Simulation summary

Q: What does HSE06@PBE give for the (11-20) surface of Li2NbBiO6 in R-3 (7.9 Å film)?
A: The electron affinity is 5.97 eV.

Q: What does DFT-PBE give for I substituting for S (next to 1 Nb, 1 Ta and 1 W) in a sheet of TaNbW2S8 (1 in 24)?
A: The lattice constant a is 6.571 Å, the lattice constant b is 11.41 Å, the height between the outermost atoms is 3.692 Å, the mean distance from the doped site to its 3 nearest neighbours is 2.840 Å and the change in area per atom is 0.634 %.

Task: estimate the DFT-PBE result for a neutral Ga-on-Li antisite in LiGaSe2 in R3m (28-atom cell).
Answer: mean outward shift of the defect site's first shell of neighbours -0.014 Å and largest shift of a host atom 0.207 Å

Q: What does DFT-PBE give for the (010) surface of orthorhombic BaCl2 in Pnma (7.1 Å film)?
A: The ionization potential is 7.37 eV.

Q: What does PBE+D3(BJ) give for V<sub>Mo</sub><sup>×</sup> in MoNbS<sub>4</sub> in P-6m2 (pure-element reservoirs, 24-atom supercell)?
A: The formation energy is 6.84 eV.

Q: What does DFT (LDA) give for ε-FeSi (001) (8.8 Å slab) (remark: doubtful: it includes the strain energy of another functional's geometry)?
A: The surface energy is 2.84 J/m2.

Q: What does PET-OMat-S+D3(BJ) (machine-learned potential) give for Li<sub>i</sub><sup>×</sup> in LiInO<sub>2</sub> in P4/nmm (32-atom supercell, +1.5% in-plane biaxial strain, (001)-oriented in the ordered crystal's frame, pure-element reservoirs)?
A: The formation energy is -1.48 eV.

Task: estimate the DFT (LDA) result for an ultrathin sheet of HfTe<sub>2</sub> in P-3m1 (4-layer).
Answer: density of states within about 0.2 eV of the Fermi level 0.300 states/eV per atom

Task: estimate the SevenNet-l3i5 (machine-learned potential) result for ordered In<sub>0.4</sub>Ga<sub>0.4</sub>Al<sub>0.2</sub>As in R3m.
Answer: formation energy -0.31 eV/atom

Q: What does DFT-PBEsol give for LuReNiAl (110) in F-43m (4.4 Å slab)?
A: The mean distance to the nearest neighbour is 2.534 Å, the distance between the film's outermost nuclei is 3.369 Å and the shortest distance between two atoms is 2.489 Å.

Q: What does DFT-PBE give for F<sub>O</sub> (next to 1 Mo) in ordered W<sub>0.5</sub>Mo<sub>0.5</sub>O<sub>3</sub> in P4mm (1 out of 24)?
A: The calculated widest gap near the Fermi level is 0.203 eV and the calculated gap between filled and empty levels is 0.000 eV.

Task: estimate the DFT-PBE result for an ultrathin sheet of ordered Sn<sub>0.5</sub>Ge<sub>0.5</sub>STe<sub>0.75</sub>Se<sub>0.25</sub>.
Answer: calculated band gap 0.00 eV

Q: What does SevenNet-l3i5 (machine-learned potential) give for PdIr<sub>3</sub>Co<sub>12</sub> in P-6m2?
A: The formation energy is 0.04 eV/atom.

Task: estimate the DFT-HSE06 result for an ultrathin sheet of ordered Sc<sub>2</sub>S<sub>0.5</sub>Se<sub>1.5</sub>Te.
Answer: calculated widest gap near the Fermi level 1.180 eV and calculated gap between filled and empty levels 1.180 eV

Task: estimate the HSEsol result for S<sub>Te</sub> (next to 6 Ge) in Sc<sub>2</sub>Ge<sub>2</sub>Te<sub>5</sub> in P-3m1 (1 out of 20).
Answer: calculated widest gap near the Fermi level 1.135 eV and calculated gap between filled and empty levels 1.135 eV

Q: What does DFT (LDA) give for TaPbS<sub>2</sub> in P6<sub>3</sub>/mmc?
A: The formation energy is -1.04 eV/atom.